First-principles data

1. AsBi₂Ga₅P₂ in C2: optB86b-vdW (remark: doubtful: it includes the strain energy of another functional's geometry) E_f -0.15 eV per atom
2. C₂CuY in Amm2: GGA-PBEsol E_f -0.09 eV per atom
3. AgLaOSe in P4/nmm: r²SCAN E_f -2.22 eV per atom
4. Au₂Hf in P6/mmm: PET-OMat-S (machine-learned potential) E_f -0.47 eV per atom
5. Ga₃P₂Sb in Cm: r²SCAN E_f -0.35 eV per atom
6. Cu₂Se₃Si in Imm2: AM05 (remark: doubtful: it includes the strain energy of another functional's geometry) E_f -0.27 eV per atom
7. Hg₂SSe₃Zn₂ in P3m1: r2SCAN+D3(BJ) E_f -0.53 eV per atom
8. Fe₃Ni₅ in P2/m: HSE E_f -0.17 eV per atom
9. In₂La₃ in Immm: GGA-PBEsol E_f -0.44 eV per atom
10. Li₂S₄SnZn in I-42m: vdW-DF-C09 E_f -1.02 eV per atom
11. GaSbZr₆ in Pm-3: PET-OMat-S (machine-learned potential) E_f -0.34 eV per atom
12. Ag₂Na₄PSb in Amm2: DFT-LDA (remark: doubtful: it includes the strain energy of another functional's geometry) E_f -0.33 eV per atom
13. Mo₃PtRh₂ in P3m1: MS2 E_f -0.01 eV per atom
14. AlB₃Ga₂N₂P₄ in Cm: r²SCAN E_f -0.39 eV per atom
15. Ni2Si in Fm-3m: DFT-LDA E_f -0.40 eV per atom; vs lab value: Ni2Si (Pnma): formation enthalpy -33.6 kcal/mol (298 K)
16. Ba₂O₆SnTi in Fm-3m: MS2 E_f -2.91 eV per atom